Calculated properties

1. Ca2(Se2O5)(SeO3) in P-1: r²SCAN E_above_hull 0.0 meV atom⁻¹, E_coh 4.41 eV atom⁻¹, ρ 3.78 g/cm3